formula  case  theory  remark  ²⁵Mg quadrupolar coupling constant CQ [MHz]  atomic spin population (Voronoi partitioning) [electrons]
rock-salt MgO  Mg vacancy, charge +2, spin 2, about D4h symmetry, nucleus: Mg with 6 O at 2.00 to 2.25 Å, 2.25 Å from the atom with the most spin, mean of 4 alike  DD-PBE0 on HSE06 geometries  HSE06, which gave the structure, may spread the hole too far  6.38  0.008